DFT results

r2SCAN meta-GGA predicts that LaGaSi (#51) has a Si–Si nearest-neighbor distance of 2.39 Å, a minimum Ga–Si interatomic distance of 2.42 Å and a minimum La–Si interatomic distance of 3.19 Å.